Calculated properties

Task: estimate the r2SCAN+U+rVV10 result for monoclinic NaNi<sub>2</sub>CoO<sub>4</sub> (P2<sub>1</sub>/m).
Answer: B<sub>0</sub> 180 GPa

Q: What does r2SCAN+U give for rhombohedral GdCu<sub>31</sub>O<sub>48</sub> (R3)?
A: The B<sub>0</sub> is 194 GPa.

Q: What does DFT-PBEsol give for NaBa2Y3Ag3Te9 (Cmcm)?
A: The B<sub>0</sub> is 35 GPa.

Task: estimate the DFT-r2SCAN result for monoclinic Ni<sub>6</sub>Pt (C2/m).
Answer: B<sub>0</sub> 212 GPa

Q: What does DFT-r2SCAN give for hexagonal Ta<sub>2</sub>SnC (P6<sub>3</sub>/mmc)?
A: The B<sub>0</sub> is 187 GPa.

Q: What does r2SCAN+rVV10 give for monoclinic Cs<sub>7</sub>AsTe<sub>2</sub> (P2/m)?
A: The B<sub>0</sub> is 12 GPa.

Task: estimate the DFT-r2SCAN result for rhombohedral VOsIrZn (R-3m).
Answer: B<sub>0</sub> 280 GPa

Q: What does DFT-r2SCAN give for hexagonal ScFeP (P-62m)?
A: The B<sub>0</sub> is 128 GPa.

Q: What does DFT-r2SCAN give for monoclinic La<sub>2</sub>YThN<sub>4</sub> (P2/c)?
A: The B<sub>0</sub> is 152 GPa.

Q: What does r2SCAN+rVV10 give for orthorhombic BeGaAsTe (Pmn2<sub>1</sub>)?
A: The B<sub>0</sub> is 67 GPa.

Task: estimate the DFT-r2SCAN result for hexagonal Ti<sub>2</sub>Nb<sub>2</sub>SiB<sub>6</sub> (P-6m2).
Answer: B<sub>0</sub> 247 GPa

Task: estimate the DFT-r2SCAN result for NiAs-type RhTe.
Answer: B<sub>0</sub> 135 GPa

Q: What does DFT-r2SCAN give for hexagonal Sc<sub>3</sub>WRe<sub>5</sub> (P6<sub>3</sub>/mcm)?
A: The B<sub>0</sub> is 231 GPa.

Task: estimate the r2SCAN+rVV10 result for stibioclaudetite (SbAsO<sub>3</sub>) (P2<sub>1</sub>/c).
Answer: B<sub>0</sub> 24 GPa

Task: estimate the DFT-r2SCAN result for cubic AmTe (Fm-3m).
Answer: B<sub>0</sub> 39 GPa

Q: What does r2SCAN+rVV10 give for orthorhombic CdAl<sub>4</sub>As<sub>2</sub>S<sub>4</sub> (C222)?
A: The B<sub>0</sub> is 52 GPa.